Simulation summary

With r2SCAN, we obtain for the (10-10) surface of AgScO2 in P6_3/mmc an E_surf of 0.89 J/m2.
With RPBE, we obtain for the (001) surface of Pd5AuTe in P4/mmm a DFT (RPBE) adsorption energy for O* of 1.915 eV, an energy of adsorption of OOH (GGA-RPBE) of 4.23 eV and a difference in adsorption energy (O minus OOH) calculated with the RPBE functional of -2.31 eV.
With G0W0@r²SCAN, we obtain for AgMg2GaS4 in I-42m a computed Eg (G0W0) of 3.76 eV.
Calculations on Sc3GeSe2 in C2/m with r2SCAN yield an incompressibility of 83 GPa.
Calculations on the (01-12) surface of Co2Ga2Ge in P-3m1 (no spin) with r²SCAN+rVV10 yield a workfunction of 4.85 eV.
Calculations on La11In8Ga12VO48 in C2 with r²SCANh yield a formation energy of -2.68 eV/atom.
With an optimally tuned hybrid with spin-orbit coupling, we obtain for yttrium orthoborate (YBO3) in Pnma a computed energy band gap of 8.18 eV.
With r2SCAN, we obtain for Ta15Al in Pm-3m a density of 15.86 g/cm³, a cohesion energy of 7.71 eV/atom and a density of states at the Fermi energy of 1.133 per eV per atom.